crystal, system, theory, remark, minimum interatomic distance between H of the adsorbed molecule and C of the substrate surface [Å], Bader net charge of the adsorbate [e]
bare copper(111), "H2O adsorbed on a full inhibitor layer of 1-hexyne (bound by BuCCH → C6H9* + ½ H2; 6.1 per nm²), supercell area of 1.48 nm²", r2SCAN+rVV10, includes a rearrangement of the surface, 2.15, -0.05